DFT results

We ran VASP (LDA) on Si:P (20 nm, 4×10²⁰ cm⁻³) on Si:Ga (1×10¹⁸ cm⁻³) annealed for 0.003 s at 1250 °C and found that its advance of the dopant front during drive-in is 8.44 nm, its resistance per square is 226 Ω/sq, its junction abruptness is 1.07 nm/decade and its surface concentration of electrically active dopant is 35.4 10¹⁹ cm⁻³.
We ran our DFT code (PBEsol) on a layer of silicon 35 nm thick, doped with 3×10²⁰ cm⁻³ arsenic on a substrate with 5×10¹⁸ cm⁻³ boron and held at 1250 °C for 0.05 s with the interstitial concentration scaled by a factor of 5 and found that its advance of the dopant front during drive-in is 9.38 nm, its resistance per square is 153 Ω/sq, its junction abruptness is 1.87 nm/decade and its surface concentration of electrically active dopant is 24.6 10¹⁹ cm⁻³.